Formula & Case & Theory & Remark & Mean reaction energy (from zero up to this coverage) [eV] \\
\hline
Ir(100) surface carrying 6.8 adsorbed nitrogen atoms per nm², with no termination before adsorption & reaction N(g) → N(surface), 1.18 nm² slab cell & r2SCAN+rVV10 & this method missed its lab check & -5.06 \\
initially bare Ge(100), with buckled dimers (p(2×2)), after adsorbing 9.4 I per nm² & reaction I(g) → I(surface), 1.28 nm² cell & rev-vdW-DF2//r2SCAN+rVV10 & r2SCAN+rVV10 missed its lab check on metals; a rebuilt layer, which a real surface needn't reach & -2.16 \\
Br-covered InP(110) at a coverage of 5.4 Br atoms/nm², starting from the clean surface & reaction Br(g) → Br(surface), 1.47 nm² slab cell & r2SCAN+rVV10 & this method missed its lab check on metals; a rebuilt layer, which a real surface needn't reach & -2.93 \\
hydroxylated bixbyite Y2O3(111) surface bearing 3.1 bridging OH/nm², after 1.0 OH/nm² were substituted by Br & reaction OH(surface) + 1/2 Br2(g) → Br(surface) + 1/2 O2(g) + 1/2 H2(g), 1.94 nm² slab cell & HSE06//r2SCAN+rVV10 & not checked against measurements & 0.86 \\